DFT results

LaCuZrN2 (lanthanum copper zirconium nitride) (space group Pm, no. 6)
functional: DFT (r2SCAN)
magnetization M: 0.0 μB/atom

FeSbO3 (space group R3m)
functional: r²SCAN+U+rVV10
magnetization M: 0.0 μB/atom

Y-Ti-Nb compound YTiNb (space group P2_1/m, no. 11)
functional: DFT (r2SCAN)
magnetization M: 0.0 μB/atom

CaMnHf2Se6 (calcium manganese hafnium selenide) (space group R3, no. 146)
functional: DFT (r2SCAN)
magnetization M: 0.0 μB/atom